First-principles data

Hg5ZnS3Se3 (P3m1), P substituting for S (site 3 of 3), 1 in 9 / mBEEF (remark: doubtful: it includes the strain energy of another functional's geometry) / ΔE$_{sub}$: 1.5 eV
orthorhombic HgZn$_{2}$S$_{2}$Te(100) surface (Imm2, no. 44), 6.0-Å-thick slab / r2SCAN meta-GGA / specific surface energy: 0.3 J/m2
monoclinic WTi$_{3}$Mo$_{2}$C$_{6}$ (tungsten titanium molybdenum carbide) (C2/m, no. 12) / r2SCAN meta-GGA / a-axis lattice constant: 10.23 Å / cell length b: 3.055 Å / lattice parameter c: 8.666 Å
cubic intermetallic MgZrIrAl (F-43m, no. 216) / DFT (PBEsol) / computed band-gap energy: 1.0 eV